DFT results

Calculations on Ti(cyclo[CCHCHCHCH])Cp adsorbed on Si-terminated C54-TiSi2(111) with rev-vdW-DF2 yield a shortest bond from adsorbate Ti to surface Si of 2.71 Å, a shortest bond from adsorbate Ti to surface Ti of 2.91 Å, a shortest bond from adsorbate C to surface Si of 1.94 Å, a shortest bond from adsorbate C to surface Ti of 2.46 Å, a longest Ti-C bond length within the adsorbate of 2.43 Å and a longest C-C bond length within the adsorbate of 1.46 Å.